First-principles data

rev-vdW-DF2 gives an adlayer of atomic O on Ru(0001) (1.02 nm² cell) a φ (coverage 7.9 nm⁻²) of 6.06 eV, a mean Bader charge per adsorbate at 7.9 per nm² of -0.81 e, a φ (coverage 9.8 nm⁻²) of 6.38 eV, a mean Bader charge per adsorbate at 9.8 per nm² of -0.78 e, a φ (coverage 11.8 nm⁻²) of 6.48 eV and a mean Bader charge per adsorbate at 11.8 per nm² of -0.76 e.